DFT results

Compound	Space group	Functional	Result
La2NiIr4Ga3	P-4m2	r²SCAN	ρλ along the worst axis 52.6 ×10⁻¹⁶ Ω m²; spin polarization of the current 15 %
Y2Pd2Ag	P4/mbm	r²SCAN	ρλ along the worst axis 18.3 ×10⁻¹⁶ Ω m²
Sc6SnSb5	C2/m	r2SCAN+rVV10	ρλ along the worst axis 37.6 ×10⁻¹⁶ Ω m²
Mg2Pd9Te	P4/mmm	r²SCAN	ρλ along the worst axis 14.5 ×10⁻¹⁶ Ω m²
TiNbAl	Pnma	r²SCAN	ρλ along the worst axis 23.4 ×10⁻¹⁶ Ω m²
CaSnSb	P4/nmm	r2SCAN+rVV10	ρλ along the worst axis 58.9 ×10⁻¹⁶ Ω m²
Ni4PdSe8	C2/m	r²SCAN	ρλ along the worst axis 25.6 ×10⁻¹⁶ Ω m²
Ti2CoPt9	P4/mmm	r²SCAN	ρλ along the worst axis 18.7 ×10⁻¹⁶ Ω m²
LaYNi2	Pmc21	r²SCAN	ρλ along the worst axis 29.6 ×10⁻¹⁶ Ω m²
Y2CoNiC	P4/mmm	r²SCAN	ρλ along the worst axis 20.5 ×10⁻¹⁶ Ω m²
SrAg6Ga2	P4/mmm	r²SCAN	ρλ along the worst axis 18.2 ×10⁻¹⁶ Ω m²
Y2Rh4ZnGe3	P-4m2	r²SCAN	ρλ along the worst axis 26.2 ×10⁻¹⁶ Ω m²